Simulation summary

Q: What does PW91 give for the (110) surface of TaVC2 in P4/mmm (6.5 Å film)?
A: The E_vac − E_F is 3.79 eV.

Task: estimate the PBE result for the (100) facet of BaFe2PAs in I4mm (7.8 Å film) (remark: doubtful).
Answer: E_vac − E_F 3.78 eV

Q: What does PBEsol give for the (110) facet of TiTaC2 in P4/mmm (4.4 Å film) (remark: doubtful)?
A: The E_vac − E_F is 3.57 eV.

Task: estimate the revPBE result for the (100) facet of ordered PdGe0.5Si0.5 in Pmn2_1 (3.5 Å film).
Answer: E_vac − E_F 4.49 eV

Q: What does r2SCAN give for a nanosheet of ordered ZrSe1.5Te0.5 in Cm (2 layers)?
A: The E_vac − E_F is 5.07 eV.

Q: What does PBEsol give for the (11-20) facet of NiAs-type chromium antimonide in P6_3/mmc (5.9 Å film)?
A: The E_vac − E_F is 4.46 eV.

Task: estimate the PBE result for the (001) facet of W3Ge2Si4 in C2/m (18.0 Å film).
Answer: E_vac − E_F 4.12 eV

Q: What does PBE give for the (001) facet of WGeSi in Cmcm (6.9 Å film)?
A: The E_vac − E_F is 4.53 eV.

Q: What does PBEsol give for the (010) facet of Zr4CrN5 in Immm (9.0 Å film)?
A: The E_vac − E_F is 2.62 eV.

Task: estimate the PBE result for the (100) facet of YSc2In2N5 in C2/m (19.0 Å film).
Answer: E_vac − E_F 4.99 eV

Task: estimate the PBE result for the (11-20) surface of SrSi2 in R-3m (9.7 Å film).
Answer: E_vac − E_F 3.29 eV

Q: What does PBEsol give for the (101) surface of HfWO4 in P4/mmm (11.4 Å film)?
A: The E_vac − E_F is 3.85 eV.

Q: What does PBE give for a (100)-oriented film of ordered Mg0.5Zn0.5 (about 8 Å thick ({11-20} on the underlying hexagonal axes))?
A: The E_vac − E_F is 3.49 eV.

Task: estimate the PBE result for the (100) surface of AgCoAl in I4mm (4.3 Å film).
Answer: E_vac − E_F 3.93 eV

Q: What does LDA give for the (111) facet of diiridium phosphide (Ir2P) in Fm-3m (9.7 Å film)?
A: The E_vac − E_F is 4.64 eV.

When LaS (phase not stated) is measured, the work function is 4.15 eV (1700 K, thermionic emission).
Q: What does PBEsol give for the (001) facet of NaCl-type lanthanum monosulfide (8.7 Å film)?
A: The E_vac − E_F is 2.20 eV.

Task: estimate the PBE result for a (100)-oriented film of ordered PtGe0.5Si0.5 (about 7 Å thick (on the ordered crystal's own axes)).
Answer: E_vac − E_F 4.82 eV

Task: estimate the PBEsol result for the (010) surface of NiGe in Pmmn (10.1 Å film).
Answer: E_vac − E_F 4.66 eV

Q: What does revPBE give for the (010) facet of GeSi4C in Imm2 (3.7 Å film)?
A: The E_vac − E_F is 4.53 eV.

Task: estimate the revPBE result for the (100) facet of ZnTeO4 in Pnma (14.6 Å film).
Answer: E_vac − E_F 5.54 eV

Q: What does r²SCAN+SOC give for the (11-20) surface of TaWN2 in P-6m2 (7.3 Å film)?
A: The E_vac − E_F is 4.66 eV.

Q: What does PBEsol give for a (001)-oriented film of nickel monosilicide (NiSi) (about 9 Å thick, with Ir for the outermost Ni)?
A: The E_vac − E_F is 4.89 eV.

Q: What does r2SCAN give for neutral Se on the As site (6-fold site) in a sheet of arsenic triselenide (As2Se3) (30-atom cell)?
A: The E_vac − E_F is 4.38 eV.

Q: What does PBEsol give for the (100) surface of Sc3In2N5 in C2/m (13.8 Å film)?
A: The E_vac − E_F is 5.12 eV.